First-principles data

With RPBE//r²SCAN+rVV10, we obtain for an inhibitor layer of 1-octanethiol (bound by OctSH → C8H17S* + ½ H2) on pristine Cu(111) (supercell area of 1.48 nm²) (remark: r2SCAN+rVV10 missed its lab check on layers' densities and losses) a reaction energy per added molecule (from 0 to 0.7 per nm²) of 0.22 eV, a reaction energy per added molecule (from 0.7 to 1.3 per nm²) of 0.29 eV, a reaction energy per added molecule (from 1.3 to 2 per nm²) of 1.07 eV, a reaction energy per added molecule (from 2 to 2.7 per nm²) of -0.72 eV, a reaction energy per added molecule (from 2.7 to 3.4 per nm²) of 0.54 eV and a reaction energy per added molecule (from 3.4 to 4 per nm²) of 1.04 eV. With RPBE-D3//r²SCAN+rVV10, we obtain for N* on clean rutile SnO₂(110) (θ = 0.78 nm⁻²) (remark: not checked against measurements; the gap nearly closes, so it's sensitive to the cell and method; depends on the slab's thickness; at best metastable, as a reacted form is lower in r2SCAN+rVV10) an adsorption energy (negative if bound) of -1.90 eV and an adsorption energy (against half a free N2 molecule) of 3.16 eV. Calculations on the band of the Si-O stretch of OH bonded to Si (mixed with the motion of the slab's own bonds; Si-O stretch of O bonded to Hf and Si; one mode per cell) at the reacting site before the step O-H* + (O)2HfCl2* → (O)3HfCl* + HCl (earlier: HfCl4 binds at O-H and loses Cl as HCl, then the grafted group loses Cl as HCl to another O-H) on amorphous SiO₂ surface model (OH coverage = 4.1 nm⁻²) (simulation cell of 1.5 nm²) with GGA-PBEsol (remark: such values missed their lab check in r2SCAN+rVV10; one small patch, and a learned potential made the glass) yield a harmonic wavenumber of 989 cm-1. With r²SCAN+rVV10, we obtain for wurtzite AlN with an In cation site fraction of 25% and every dopant column along c fully occupied (supercell of Al₃₆In₁₂N₄₈, σ_ij = 0 for all components) (remark: not checked against measurements) a lattice constant a of 3.209 Å and a lattice constant c of 5.153 Å.